Q: What does HSE06 give for Bi substituting for Y in YB6 in Pm-3m (1 in 8)?
A: The substitution energy is 6.67 eV.